gas-phase reaction CHCCHCCO → CHCCCCO + H; a collision-limit estimate on PBE0-D3(BJ) with Lindemann falloff (remark: not checked against measurements); log10 of an upper bound on the rate constant in s⁻¹ (300 °C, in 100 Pa of N2): -12.6